Simulation summary

tantalum borate (TaBO4) in I4_1/amd by r²SCAN => separation between the self-trapped electron level and the bottom of the conduction band 0.87 eV, EST (electron) 0.31 eV, B-centered electron polaron level depth 0.00 eV